DFT results

| Compound | Space group | Method | Density of states within about 0.4 eV of the Fermi level [states/eV per atom] |
|---|---|---|---|
| Mo3NbSe6Te2 | #1 | OFR2 | 0.322 |